Q: What does r2SCAN give for the CuHf3 (110) surface (P4/mmm) (slab thickness = 11.0 Å)?
A: The surface energy is 1.91 J/m2.

Q: What does LDA give for the Ga5AgMg4 (101) surface (P4/mmm) (slab thickness = 11.9 Å) (remark: doubtful: it includes the strain energy of another functional's geometry)?
A: The surface energy is 0.92 J/m2.

Q: What does MACE-MPA-0 (machine-learned potential) give for the NiCo4Ru (010) surface (Amm2) (slab thickness = 3.8 Å)?
A: The surface energy is 2.52 J/m2.

Q: What does PET-MAD-S 1.6 (machine-learned potential) give for the AgMgSr (001) surface (Pnma) (slab thickness = 8.8 Å)?
A: The surface energy is 0.68 J/m2.